Simulation summary

## tetragonal WGe₂ (tungsten germanide) [I4/mmm]
DFT-LDA results
density of states within about 0.2 eV of the Fermi level: 0.295 states/eV per atom
mean Fermi velocity: 4.708 10⁵ m/s

## tetragonal W-Nb compound WNb₃ [P4/mmm], -0.8% (100) biaxial strain
DFT (PBEsol) results
density of states within about 0.2 eV of the Fermi level: 1.070 states/eV per atom
energy relative to the unstrained cell: 1.140 meV/atom
mean in-plane stress, positive in tension: -1.473 GPa

## tetragonal HfNiGe (hafnium nickel germanide) [P4/nmm], lattice parameters set to PdNiGe values
DFT (PBEsol) results
density of states within about 0.2 eV of the Fermi level: 0.437 states/eV per atom

## monoclinic Au-In compound AuIn₃ [C2/m], -2.25% biaxial strain in (001), no Poisson relaxation
PW91 results
density of states within about 0.2 eV of the Fermi level: 0.423 states/eV per atom
mean in-plane stress, positive in tension: -2.009 GPa